Simulation summary

Ge₂O₃H₂ [R3̄, rhombohedral], under +2.25% shear between [112̄0] and [11̄00] by r²SCAN+D3(BJ) → theoretical lowest direct band-gap energy E_dir 5.188 eV